First-principles data

compound  space group  system  theory  remark  CBM effective mass [m_0]
MgN₂Si  R3m  keeping the MgGeN₂ lattice  PBEsol  -  0.22
S₄SnTi  P3m1  under uniaxial strain of -2.25% in the [112̄0] direction  PBE+D3(BJ)  doubtful: the gap is so narrow that the bands may be inverted  0.68
Ba₂Bi₂O₂Se₃  C2/m  -  PBE  -  0.34
O₆Pb₂SnTi  Imm2  -  LDA+U  doubtful  0.34
matlockite-type BaFCl  P4/nmm  at 1 GPa  rSCAN  -  0.54
AlGaO₆Sc₂  P6̄m2  under uniaxial strain of -1.5% in the [11̄00] direction  PBEsol  -  0.55
HfN₂OZr  Cm  +4.5% biaxial (010) strain at constant perpendicular cell length  r2SCAN  -  2.15
AlB₄N₅  R3m  -  WC  -  0.51
O₆PPb₂Ta  Amm2  -  PBEsol  -  0.41
Li₈OS₃  Pm3̄m  +2.25% biaxial (001) strain at constant perpendicular cell length  PBEsol  -  0.46
AlN₇Y₆  C2/m  -  PBE  doubtful  0.22
NbO₆Pb₂Sc  Amm2  -1.5% biaxial (001) strain at constant perpendicular cell length  MS2  doubtful  0.52
SiC7  P-43m  -  PBE  -  0.42
AgCs₅Te₃  P6̄2m  -  PBEsol  -  0.29
Pb₆SSe₂Te₃  C2/m  under biaxial strain of +2.4% in the (001) plane  PBEsol  doubtful: the gap is so narrow that the bands may be inverted  0.12
GaO₄P  I4̄  -  r2SCAN  -  0.55
In₂Te₅  I4/m  -  SCAN  doubtful  0.33
BaO₆ScSrTa  P4₂/mmc  -  PBEsol  -  0.54
GeIn₂O₇Sn  Cm  -  LDA  -  0.22
AlTaO4  C2/m  -1% biaxial strain in the (001) plane  PBE  -  1.14
Ge₂S₅SbSc  -  2D slab  PBEsol  -  1.33
O₄Sn₃Zn  R3m  -  rev-vdW-DF2  -  0.64
In2GaAlAs4  Pmm2  -0.8% biaxial strain in the (100) plane  PBEsol  doubtful: the gap is so narrow that the bands may be inverted  0.03
AlSe  -  2D slab  r2SCAN  -  0.50